Calculations on lanthanum sulfobromide (LaSBr) (No. 14) with HSE06 yield a computed band-gap energy of 3.68 eV.
Calculations on B2 Co1 Lu1 Mn1 (No. 119) with PBE yield a volumetric mass density of 9.20 g cm⁻³, an energy relative to competing phases of 36 meV per atom, an E_coh of 5.60 eV atom⁻¹ and a N(EF) of 0.47 per eV per atom.
With r2SCAN, we obtain for Be1 K4 P2 (No. 166) an electronic part of the relative permittivity (εel) of 3.98.
Calculations on CsNb3O8 (Cmcm) with HSE06 yield a computed band-gap energy of 4.04 eV.
Calculations on Cl6 O1 S1 W1 (No. 1) with r2SCAN+rVV10 yield an average volume per atom of 24.2 Å3/atom.
Calculations on Mg1 Te3 Th1 (No. 63) with r2SCAN yield a heat of formation of -1.29 eV atom⁻¹.
Calculations on trisodium orthoborate (Na3BO3) (No. 14) with r2SCAN yield a heat of formation of -2.14 eV atom⁻¹.
Calculations on Hg3 O1 (No. 2) with r2SCAN+rVV10 yield a total magnetic moment per atom of 0.00 μ_B/atom.